Computed values

[RPBE//r2SCAN+rVV10] bare (-111) surface of monoclinic HfO₂, reaction TiCl3* → TiCl2* + Cl* (further dissociation; following TiCl4 → TiCl3* + Cl*; the grafted Ti is bonded to two O of the surface), A = 1.31 nm² per surface cell (remark: not checked against measurements): forward reaction barrier, Ea,fwd = 0.04 eV, reverse barrier = 0.07 eV
[HSE06 band edges on the r2SCAN+rVV10 line-up] a shorted capacitor of polar (Pca21) Hf0.5Zr0.5O2 (001) between W(110) electrodes, 8 cation planes thick, ordered alloy, bcc W strained to fit the film, abrupt single-domain model, polarization counted from cubic fluorite, with Sr in place of all the outermost cations and 1 O removed for each outermost cation at its top interface, polarized toward the top interface (remark: this method missed its lab check; the film became distorted at an interface): n-type Schottky barrier with polarisation pointing away from the interface = 2.32 eV, electron barrier height for polarization directed toward the interface = 2.97 eV, φBp at the interface where P points from the electrode into the film = 3.49 eV, Φp (P pointing toward the interface) = 2.84 eV
[rev-vdW-DF2//r2SCAN+rVV10] MeOH adsorbed on AlN(10-10), with one F on each top Al and one H on each top N, undissociated, 1.08 molecules/nm² (remark: not checked against measurements): binding energy to the surface (negative if bound) = -0.70 eV
[r2SCAN on r2SCAN+rVV10 geometries] Ge(100)-(2×1):H,SH with one of each on every dimer and all SH along the same edge of the row, F atom (in F5W; bonded to W; F-W 1.88 Å; one of 4 alike) of the adsorbed product of the step S-H* + WF6 → S-WF5* + HF, adsorbed at a surface density of 0.78 × 10¹⁴ per cm² (remark: the product may have lower forms): Bader charge on F in the ground state = -0.65 e, initial-state F 1s CLS range over like atoms (max − min) = 0.14 eV
[r2SCAN+rVV10 on rev-vdW-DF2 geometries] adsorbate-free rutile-type SnO₂(110), ordered monolayer of the amine C10H6F17N (R-NH2 → RNH2*, R = 1H,1H,2H,2H-perfluorodecyl), packing density 1.86 molecules/nm², 2 per supercell (remark: this kind of calculation missed its lab check; sensitive to the slab's thickness; such changes were mostly too negative): ΔΦ (vacuum level shift, no band bending) = -1.35 eV
[r²SCAN] nitrogen-doped silicon (Fd-3m) with a substitutional dopant concentration of 2.3×10²⁰ cm⁻³ (0.463 at.%), periodic array of neutral dopants, at the undoped r2SCAN lattice, a competing form, site symmetry -43m (remark: not checked against measurements): energy relative to the preferred configuration with 3m site symmetry = 0.25 eV, average first-shell distance around nitrogen = 2.032 Å, N off-center displacement = 0.00 Å
[rev-vdW-DF2] reaction Hf(MeCp)(NH3)* → Hf(MeCp)* + NH3* on Hf/N-terminated HfN(100) (remark: this method missed its lab check): energy barrier for the surface reaction from the adsorbed initial state = 0.77 eV
[HSE06] O vacancy near the SiO₂/Si₀.₇₅Ge₀.₂₅(001) interface, with Si₀.₇₅Ge₀.₂₅ strained to Si, 0.3 Å from interface 1 on the Si₀.₇₅Ge₀.₂₅ side (remark: one site in one model; shallow levels aren't counted): equilibrium defect charge state across the full band gap of Si₀.₇₅Ge₀.₂₅ = 0.00 e
[r2SCAN+rVV10] a 3-atom Pd cluster on monolayer 1T-PtSe2, lowest heaped or upright form (remark: the heaped form may be barely stable, or a saddle): r_min(Pd-Pd) within the cluster = 2.55 Å, shortest distance to a surface Se atom = 2.33 Å, net Bader charge of the cluster = 0.00 e, Hirshfeld-partitioned net spin moment on the supported cluster = 1.7 μ_B, cluster/support interaction energy with the isolated cluster kept at its adsorbed geometry (positive for attraction) = 2.75 eV
[HISS] defect complex of an oxygen vacancy and an added hydrogen atom near the a-HfO₂/a-SiO₂ heterointerface, at a depth of 2.0 Å in amorphous HfO₂ from interface 1 (remark: one site in one model; a nearby site is lower; a lower state of another sort isn't counted; not checked against measurements): energy released on binding a free H atom, with the defect in charge state +1 both before and after = 3.89 eV
[r²SCAN] an extra Sb atom in amorphous Ir45Ta55, relaxed from the largest voids, mean over sites (remark: a learned potential made the glass): Bader charge of Sb at the transition state of the easiest hop = -0.12 e, Bader volume of Sb at the transition state of the easiest hop = 19.7 Å^3, Sb magnetic moment at the saddle point of the easiest hop = 0 μ_B, closest-atom distance from Sb at the transition state of the lowest-barrier diffusion hop = 2.53 Å
[optB88-vdW//rev-vdW-DF2] the reaction 5 Mo(CO)6(g) + 3 SiH3N(CH3)2(g) → Mo5Si3(s) + 3 CH3NCH2(g) + 30 CO(g) + 6 H2(g) (remark: this method missed its lab check, putting depositions too far uphill): electronic energy of reaction = 26.73 eV, free energy change of the reaction at 200 °C, 1 bar of each gas = 3.86 eV, free energy change of the reaction at 300 °C, 1 bar of each gas = -0.41 eV, free energy change of the reaction at 400 °C, 1 bar of each gas = -4.64 eV